DFT results

When Mg4GeTeSe4 (I4/m) is calculated with PET-OMat-S (machine-learned potential), the c44 is 32.01 GPa, the Poisson's ratio (Voigt–Reuss–Hill average) is 0.228, the speed of sound (longitudinal, polycrystalline) is 4.721 km/s, the speed of sound (shear waves, polycrystal) is 2.803 km/s and the elastic Debye temperature θ_D is 327.7 K.
We ran PET-OMat-S (machine-learned potential) on LaPtSn2Si (I4mm) (on the lattice of LaPtGe2Si) and found that its c44 is 57.66 GPa, its Poisson's ratio (Voigt–Reuss–Hill average) is 0.369, its speed of sound (longitudinal, polycrystalline) is 4.921 km/s, its speed of sound (shear waves, polycrystal) is 2.239 km/s and its elastic Debye temperature θ_D is 277.7 K.
We ran rev-vdW-DF2 on Mg2Ga2Te2Se3 (P-3m1) and found that its c44 is 11.85 GPa and its Poisson's ratio (Voigt–Reuss–Hill average) is 0.298.
We ran SevenNet-l3i5 (machine-learned potential) on W2Ir3Ni3 (P-6m2) and found that its c44 is 77.84 GPa, its Poisson's ratio (Voigt–Reuss–Hill average) is 0.352, its speed of sound (longitudinal, polycrystalline) is 5.116 km/s, its speed of sound (shear waves, polycrystal) is 2.444 km/s and its elastic Debye temperature θ_D is 343.1 K.
We ran PET-OMAD-S (machine-learned potential) on Zr2N2Te (P6_3/mmc) and found that its c44 is 74.46 GPa, its Poisson's ratio (Voigt–Reuss–Hill average) is 0.288, its speed of sound (longitudinal, polycrystalline) is 5.740 km/s, its speed of sound (shear waves, polycrystal) is 3.133 km/s and its elastic Debye temperature θ_D is 410.0 K.
We ran PET-OMat-S (machine-learned potential) on ordered Mg0.4Cd0.2Zn0.4Se (I-4m2) and found that its c44 is 25.53 GPa, its Poisson's ratio (Voigt–Reuss–Hill average) is 0.324, its speed of sound (longitudinal, polycrystalline) is 4.109 km/s, its speed of sound (shear waves, polycrystal) is 2.095 km/s and its elastic Debye temperature θ_D is 235.5 K.
We ran GFN1-xTB (tight binding) on Al4NPAs2 (P-4m2) and found that its c44 is 28.84 GPa, its Poisson's ratio (Voigt–Reuss–Hill average) is 0.322, its Vickers hardness predicted by an empirical model is 4.238 GPa, its speed of sound (longitudinal, polycrystalline) is 5.635 km/s, its speed of sound (shear waves, polycrystal) is 2.890 km/s and its elastic Debye temperature θ_D is 363.1 K.
We ran MACE-MPA-0 (machine-learned potential) on Ta3V4 (I4/mmm) and found that its c44 is 20.92 GPa, its Poisson's ratio (Voigt–Reuss–Hill average) is 0.408, its speed of sound (longitudinal, polycrystalline) is 4.380 km/s, its speed of sound (shear waves, polycrystal) is 1.730 km/s and its elastic Debye temperature θ_D is 234.4 K.
When La2Ni3MnGa4 (P-4m2) is calculated with PET-OMat-S (machine-learned potential), the c44 is 29.48 GPa, the Poisson's ratio (Voigt–Reuss–Hill average) is 0.384, the speed of sound (longitudinal, polycrystalline) is 4.002 km/s, the speed of sound (shear waves, polycrystal) is 1.740 km/s and the elastic Debye temperature θ_D is 223.3 K.
We ran SevenNet-0 (machine-learned potential) on Nb2Co8NiTa (P3m1) and found that its c44 is 33.23 GPa, its Poisson's ratio (Voigt–Reuss–Hill average) is 0.400, its speed of sound (longitudinal, polycrystalline) is 5.252 km/s, its speed of sound (shear waves, polycrystal) is 2.141 km/s and its elastic Debye temperature θ_D is 312.7 K.
We ran HSE on MgIn2 (I4/mmm) (remark: doubtful: the k-mesh, or the interpolation on it, may be too coarse) and found that its c44 is 3.32 GPa.
We ran EAM (force field) on Ta7Cu6 (R-3m) and found that its c44 is 13.25 GPa, its Poisson's ratio (Voigt–Reuss–Hill average) is 0.395, its speed of sound (longitudinal, polycrystalline) is 3.501 km/s, its speed of sound (shear waves, polycrystal) is 1.457 km/s and its elastic Debye temperature θ_D is 199.3 K.
When ordered Cd0.75Hg0.25Se (R3m) is calculated with DFT-LDA, the c44 is 10.93 GPa, the Poisson's ratio (Voigt–Reuss–Hill average) is 0.403, the speed of sound (longitudinal, polycrystalline) is 3.555 km/s, the speed of sound (shear waves, polycrystal) is 1.433 km/s and the elastic Debye temperature θ_D is 160.8 K.
We ran MACE-MPA-0 (machine-learned potential) on Zr6OsNi (I4/mmm) and found that its c44 is 52.89 GPa, its Poisson's ratio (Voigt–Reuss–Hill average) is 0.354, its speed of sound (longitudinal, polycrystalline) is 4.624 km/s, its speed of sound (shear waves, polycrystal) is 2.199 km/s and its elastic Debye temperature θ_D is 270.6 K.
We ran HSE on TlAt (Fm-3m) and found that its c44 is 2.88 GPa, its Poisson's ratio (Voigt–Reuss–Hill average) is 0.310, its speed of sound (longitudinal, polycrystalline) is 1.704 km/s, its speed of sound (shear waves, polycrystal) is 0.895 km/s and its elastic Debye temperature θ_D is 82.65 K.
We ran SevenNet-0 (machine-learned potential) on MgTaCo6 (P4/mmm) and found that its c44 is 92.70 GPa, its Poisson's ratio (Voigt–Reuss–Hill average) is 0.341, its speed of sound (longitudinal, polycrystalline) is 4.927 km/s, its speed of sound (shear waves, polycrystal) is 2.422 km/s and its elastic Debye temperature θ_D is 352.9 K.